Computed values

With SevenNet-0 (machine-learned potential), we obtain for Cu5Ru3Ti8 (P4mm, #99) a lowest optical-branch frequency at the BZ center (negative for an imaginary mode) of -33.89 1/cm.
With MACE-MPA-0 (machine-learned potential), we obtain for SrSnF6 (R-3m) a lowest optical-branch frequency at the BZ center (negative for an imaginary mode) of -46.77 1/cm.
With PET-OMAD-S (machine-learned potential), we obtain for As2GeS2Te2 (Imm2, #44) a lowest optical-branch frequency at the BZ center (negative for an imaginary mode) of -135.9 1/cm.
Calculations on Cd4S2SeTe (P3m1) with GGA-PBEsol yield a lowest optical-branch frequency at the BZ center (negative for an imaginary mode) of 24.74 1/cm.